According to r2SCAN meta-GGA, Ti4Co7Ge6 (Im-3m) has a formation energy of -0.4 eV per atom.
At the r2SCAN meta-GGA level, the (11-20) surface of Sr4HfO6 (R-3c) shows a surface energy of 0.9 J/m².
According to phonons at Γ and the response to a field (r2SCAN+rVV10), AgCdInS3 (Cm) has a static permittivity, as AMSET was given it of 9.6 and a polar phonon's effective energy of 33 meV.
At the r2SCAN+rVV10 level, potassium strontium orthovanadate (P2₁2₁2₁) shows a bulk modulus of 67 GPa.
According to at 0 K, r2SCAN+rVV10, BiRb₃O₃ (P2₁3) has a largest clamped Pockels coefficient r of 0.09 pm/V, a largest clamped n³r of 0.50 pm/V and a clamped n³r over the permittivity along the field in the best direction of 0.07 pm/V.
At the r2SCAN meta-GGA level, Co₂Nd₅O₁₂ (C2/m) (transition: Curie) shows an energy of disordered spins above the order of 19 meV per spin, a share of their size that disordered spins keep of 102 % and a change of pressure as the spins disorder of 0.0 GPa.
According to r2SCAN meta-GGA, Zr₂BS MAX phase has a density of 5.65 g/cm³, an energy above competing phases of -49 meV/atom, a cohesive energy of 6.51 eV/atom and a states at Fermi level of 0.40 per eV per atom.
According to HSE06 hybrid DFT, Gd₂EuSe₄ (I-42d) has a calculated least direct gap of 1.83 eV and a calculated band gap with spin-orbit coupling of 1.59 eV.
At the r2SCAN+rVV10 level, bixbyite-type thallium sesquioxide shows a net magnetic moment of 0.0 μB per atom.
At the HSE06 hybrid DFT level, ZnRaOS (Cmcm) shows a volume of 21 Å³ per atom.
At the r2SCAN meta-GGA level, BaIn2O4 (P21/c) shows a bulk modulus of 125 GPa.
According to r2SCAN meta-GGA, ordered ZrGe₀.₂₅Si₀.₇₅ (P2₁/m) has a shear modulus of 93 GPa and a Young's modulus of 230 GPa.
According to r2SCAN+rVV10, the (21-30) ScBa₃Te₅ surface (P6₃/mcm) has a work function of 2.9 eV.
According to phonons at Γ and the response to a field (r2SCAN), GaAl4Sb5 (Imm2) has a static permittivity, as AMSET was given it of 12.3 and a polar phonon's effective energy of 36 meV.
According to r2SCANh, α-strontium metasilicate has an electronic permittivity of 2.57, a lowest optical vibration at Γ of 90 cm⁻¹ and a highest vibration at Γ, with the longitudinal shift of 1162 cm⁻¹.
At the r2SCAN meta-GGA level, AuSm₃O₆ (P-1) shows an electronic permittivity by r2SCAN of 4.75.
At the HSE06, on the structure from r2SCANh, of the electrons alone, at long wavelengths level, Hf₂Ba₃O₇ (I4/mmm) shows a refractive index in HSE06 of 1.990 and a birefringence in HSE06 of 0.009.
At the Boltzmann equation in the hybrid HSE06, with As's mass set to 31 level, Sn₂Zn₂AsP₃ (C2) (temperature: 300, mass of: As, mass: 31.0) shows a share of the lattice thermal conductivity that is tunnelling between modes at 300 K by the Boltzmann equation in HSE06, with one element's mass changed of 0.23 %, a share of the heat-carrying phonons' scattering that is by four-phonon collisions at 300 K by the Boltzmann equation in HSE06, with one element's mass changed of 14.5 %, a free path beyond which half of the heat is carried at 300 K by the Boltzmann equation in HSE06, with one element's mass changed of 425.9 nm, a lattice thermal conductivity along a at 300 K by the Boltzmann equation in HSE06, with one element's mass changed of 36.75 W/(m K), a lattice thermal conductivity along b at 300 K by the Boltzmann equation in HSE06, with one element's mass changed of 32.07 W/(m K) and a lattice thermal conductivity along c at 300 K by the Boltzmann equation in HSE06, with one element's mass changed of 34.54 W/(m K).
At the r2SCAN meta-GGA level, yttrium oxyselenide (P-3m1) shows a lattice thermal conductivity in its best direction at 300 K by the Boltzmann equation in r2SCAN of 15.76 W/(m K).
According to r2SCAN meta-GGA, Al₂CuCa₂ (Immm) has a phonon-limited resistivity at 300 K along the best direction in r2SCAN, with any correction for spin-orbit coupling of 14.12 μΩ cm.
According to r2SCAN+rVV10, LiNaGeF₆ (P312) has a bulk modulus of 44 GPa.
According to r2SCAN meta-GGA, strontium metagermanate (P-1) has a shear modulus of 34 GPa and a Young's modulus of 88 GPa.
According to r2SCAN meta-GGA, NaBa4Cd3 (Pmmm) has a density of 4.69 g/cm³, an energy above competing phases of 23 meV/atom, a cohesive energy of 1.81 eV/atom and a states at Fermi level of 0.89 per eV per atom.
According to PET-OMAD, anharmonic (SCPH), on a structure that the potential relaxed and DFT didn't, Zn₂Ag₄Zr₃ (Cccm) (temperature: 300) has a lowest static frequency in the superlattice at 300 K by SCPH in a learned potential of 28 cm⁻¹, a static frequency of the softest mode that doubles the cell at 300 K by SCPH in a learned potential of 44 cm⁻¹, an anharmonicity σ, with zero-point motion, at 300 K by SCPH in a learned potential of 0.20, a vibrational free energy at 300 K by SCPH in a learned potential of -37.2 meV per atom, a temperature from which it is stable by SCPH in a learned potential of 0.0 K and an anharmonicity σ, without zero-point motion, at 300 K by SCPH in a learned potential of 0.20.
At the r2SCAN+rVV10 level, SbTeS₃ (P2₁/m) shows a net magnetic moment of 0.0 μB per atom.
At the HSE06 hybrid DFT level, perovskite GaLuO₃ shows an electronic permittivity of 4.01, a lowest optical vibration at Γ of 77 cm⁻¹ and a highest vibration at Γ, with the longitudinal shift of 682 cm⁻¹.
According to r2SCAN meta-GGA, ordered Hf₀.₅Ti₀.₅N (P6₃/mmc) has a shear modulus of 188 GPa and a Young's modulus of 456 GPa.
At the Meep, on r2SCAN with the gap of HSE06 level, lithium borocarbide (P6₃/mmc) shows a wire-grid extinction ratio at 248 nm of 20.4 dB and a wire-grid transmittance at 248 nm of 46 %.
According to r2SCAN meta-GGA, orthorhombic NiGe (Pnma) has a share of the positive part of the expansion at 300 K that modes with a negative Grüneisen parameter cancel, by r2SCAN of 0.00 %, a mean linear thermal expansion at 300 K in the full quasi-harmonic approximation by r2SCAN of 13.2 10⁻⁶/K and a product of Young's modulus and the square of r2SCAN's mean linear expansion at 300 K of 27.8 J/(m³ K²).
At the PBEsol, with the gap widened to HSE06's level, SbSe₂ (C2/m) shows an electronic permittivity with the gap widened to HSE06's of 14.6 and a static permittivity with the gap widened to HSE06's of 77.5.
At the r2SCAN+rVV10 level, ordered CdTe₀.₅S₀.₅ (P-4m2) shows a volume of 30 Å³ per atom.
At the r2SCANh level, ordered Cd₀.₂₅Zn₀.₇₅O (P3m1) (remark: without LO-TO splitting) shows a highest zone-center phonon frequency of 592 cm⁻¹.